Computed values

DFT (r2SCAN) gives Ag3Li3Pb2 in No. 160 a heat of formation of -0.20 eV atom⁻¹.
r2SCAN+rVV10 gives TaO2 in C2221 a heat of formation of -2.84 eV atom⁻¹.
r2SCAN+rVV10 gives HIIn2Se3 in No. 8 a heat of formation of -0.46 eV atom⁻¹.
r2SCAN+rVV10 gives CaCuICl2 in P-3m1 a heat of formation of -1.74 eV atom⁻¹.
DFT (r2SCAN) gives BiNbO6Ra2 in No. 87 a heat of formation of -2.64 eV atom⁻¹.
DFT-LDA predicts that C4RuSc3 in No. 71 has a heat of formation of -0.58 eV atom⁻¹.
r2SCAN+rVV10 gives ZnS2O4 in C2/c a heat of formation of -1.23 eV atom⁻¹.
DFT (r2SCAN) gives C2Nb4SiSn in No. 187 a heat of formation of -0.54 eV atom⁻¹.